DFT results

Compound, Symmetry, Case, Theory, Remark, Result
Nb₃Mo₂Ru, P4/mmm, same cell size and shape as V₃Mo₂Ru, r2SCAN, -, average nearest-neighbor distance ⟨d_NN⟩ 2.620 Å; average Nb-site bond length (8 nearest neighbors) 2.629 Å
Nb₂O₅, P1̄, same cell size and shape as V₂O₅, rVV10, -, average nearest-neighbor distance ⟨d_NN⟩ 1.814 Å; mean first-shell distance at the Nb site 1.899 Å
Cu₃AsTe₂Se₂, C2, "uniaxial ε_[001] = +3%, ε_⊥ = 0", r2SCAN, -, average nearest-neighbor distance ⟨d_NN⟩ 2.460 Å; minimum first-shell distance around As 2.522 Å; maximum distance from As to its first-shell neighbors 2.692 Å
CrB-type YGe, Cmcm, "+3.6% shear, axes [010] and [100]", r2SCAN, -, average nearest-neighbor distance ⟨d_NN⟩ 2.825 Å; minimum first-shell distance around Ge 2.688 Å; maximum distance from Ge to its first-shell neighbors 3.265 Å
SrAuGe3, I4mm, on the lattice of SrAuSn3, r2SCAN, -, average nearest-neighbor distance ⟨d_NN⟩ 2.952 Å; mean first-shell distance at the Ge site 2.841 Å
Hf₂SnSb₃, P4̄m2, "+2.25% (100) biaxial strain, out-of-plane dimension fixed", r2SCAN, -, average nearest-neighbor distance ⟨d_NN⟩ 3.016 Å; minimum first-shell distance around Sn 2.903 Å; maximum distance from Sn to its first-shell neighbors 3.135 Å
Zr2N2O, I4/mmm, "+1.6% biaxial strain in the (001) plane, other dimensions held", r2SCAN, -, average nearest-neighbor distance ⟨d_NN⟩ 2.060 Å; minimum first-shell distance around Zr 1.976 Å; maximum distance from Zr to its first-shell neighbors 2.187 Å
Sr₂Cu₃Ge, R3̄m, same cell size and shape as Sr₂Pd₃Ge, PBEsol, -, average nearest-neighbor distance ⟨d_NN⟩ 2.805 Å; average Cu-site bond length (12 nearest neighbors) 2.997 Å
Au₃TaSe₂Te₂, Cmm2, same cell size and shape as Ag₃TaSe₂Te₂, r2SCAN, -, average nearest-neighbor distance ⟨d_NN⟩ 2.604 Å; average Au-site bond length (4 nearest neighbors) 2.705 Å
CdCu, P6̄m2, same cell size and shape as AuCu, r2SCAN, -, average nearest-neighbor distance ⟨d_NN⟩ 2.693 Å; average Cd-site bond length (12 nearest neighbors) 2.765 Å
SbAlNP, P222₁, same cell size and shape as GaAlNP, r2SCAN, -, average nearest-neighbor distance ⟨d_NN⟩ 2.025 Å; average Sb-site bond length (4 nearest neighbors) 2.353 Å
MgAg2SnS4, I-42m, on the lattice of MgAg2SnSe4, r2SCAN, -, average nearest-neighbor distance ⟨d_NN⟩ 2.546 Å; average S-site bond length (4 nearest neighbors) 2.616 Å
BaIrSnO₆, P312, same cell size and shape as BaIrGeO₆, r2SCAN, -, average nearest-neighbor distance ⟨d_NN⟩ 2.002 Å; average Sn-site bond length (6 nearest neighbors) 2.028 Å
La₂Si₂Te, R3̄m, same cell size and shape as La₂Ge₂Te, PBEsol, -, average nearest-neighbor distance ⟨d_NN⟩ 2.936 Å; average Si-site bond length (3 nearest neighbors) 2.534 Å
CsAuF6, R-3m, "+1% biaxial strain in the (0001) plane, other dimensions held", HSE06, -, average nearest-neighbor distance ⟨d_NN⟩ 2.065 Å; minimum first-shell distance around Au 1.896 Å; maximum distance from Au to its first-shell neighbors 1.896 Å
InNi₂Si₂, I4/mmm, same cell size and shape as MgNi₂Si₂, r2SCAN, -, average nearest-neighbor distance ⟨d_NN⟩ 2.400 Å; average In-site bond length (16 nearest neighbors) 2.990 Å
Mo₂SeTe₃, Pm, "uniaxial ε_[100] = +3%, ε_⊥ = 0", r²SCAN+D3(BJ), -, average nearest-neighbor distance ⟨d_NN⟩ 2.647 Å; minimum first-shell distance around Se 2.501 Å; maximum distance from Se to its first-shell neighbors 2.532 Å
SnPS3, R-3, "-3% uniaxial strain along [11-20], other dimensions held", r²SCAN+rVV10, -, average nearest-neighbor distance ⟨d_NN⟩ 2.193 Å; minimum first-shell distance around P 2.019 Å; maximum distance from P to its first-shell neighbors 2.213 Å
Co2Ge2STe3, R3m, on the lattice of Sn2Ge2STe3, r2SCAN, -, average nearest-neighbor distance ⟨d_NN⟩ 2.650 Å; mean first-shell distance at the Co site 2.640 Å
In₂Al₃As₄Sb, R3m, same cell size and shape as In₂Al₃P₄Sb, r2SCAN, -, average nearest-neighbor distance ⟨d_NN⟩ 2.467 Å; average As-site bond length (4 nearest neighbors) 2.496 Å
Zr₅Co, P4/mmm, same cell size and shape as Ti₅Co, r2SCAN, -, average nearest-neighbor distance ⟨d_NN⟩ 2.720 Å; mean first-shell distance at the Zr site 2.869 Å
Zr₂NbC₂, C2/c, same cell size and shape as Ta₂NbC₂, r2SCAN, -, average nearest-neighbor distance ⟨d_NN⟩ 2.118 Å; average Zr-site bond length (4 nearest neighbors) 2.235 Å
Ni₅Pb, Cmmm, same cell size and shape as Ni₅Ge, r2SCAN, -, average nearest-neighbor distance ⟨d_NN⟩ 2.397 Å; average Pb-site bond length (12 nearest neighbors) 2.531 Å
Hf6CNO, P312, "-4.5% uniaxial strain along [1-100], other dimensions held", r2SCAN, -, average nearest-neighbor distance ⟨d_NN⟩ 2.204 Å; minimum first-shell distance around O 2.225 Å; maximum distance from O to its first-shell neighbors 2.289 Å
YCrF₆, Fm3̄m, same cell size and shape as YTiF₆, r2SCAN, -, average nearest-neighbor distance ⟨d_NN⟩ 1.966 Å; average Cr-site bond length (6 nearest neighbors) 1.932 Å
BaSrF₂, R3̄m, "+3% (0001) biaxial strain, out-of-plane dimension fixed", r2SCAN, -, average nearest-neighbor distance ⟨d_NN⟩ 2.528 Å; minimum first-shell distance around Ba 2.785 Å; maximum distance from Ba to its first-shell neighbors 2.785 Å
MgPb₃SnSe₅, R3m, same cell size and shape as MgPb₃SnS₅, r2SCAN, -, average nearest-neighbor distance ⟨d_NN⟩ 2.867 Å; average Se-site bond length (6 nearest neighbors) 2.905 Å
AgLi₂PS₄, I4̄2m, "+6.75% shear, axes [100] and [001]", HSE06, -, average nearest-neighbor distance ⟨d_NN⟩ 2.202 Å; minimum first-shell distance around Ag 2.604 Å; maximum distance from Ag to its first-shell neighbors 2.630 Å
Rb₂VCl₃F, Immm, "uniaxial ε_[001] = +2.4%, ε_⊥ = 0", HSE06, not the ground state, average nearest-neighbor distance ⟨d_NN⟩ 2.629 Å; minimum first-shell distance around F 2.114 Å; maximum distance from F to its first-shell neighbors 2.114 Å
TiAuGa, F4̄3m, same cell size and shape as HfAuGa, r2SCAN, -, average nearest-neighbor distance ⟨d_NN⟩ 2.690 Å; average Ti-site bond length (4 nearest neighbors) 2.690 Å
cubic double perovskite Sr₂AlNbO₆, -, "+1% (110) biaxial strain, out-of-plane dimension fixed", r2SCAN, -, average nearest-neighbor distance ⟨d_NN⟩ 2.099 Å; minimum first-shell distance around Nb 1.990 Å; maximum distance from Nb to its first-shell neighbors 1.995 Å
IrRhZnSn, F-43m, on the lattice of IrRhZnGa, r2SCAN, -, average nearest-neighbor distance ⟨d_NN⟩ 2.597 Å; average Sn-site bond length (8 nearest neighbors) 2.597 Å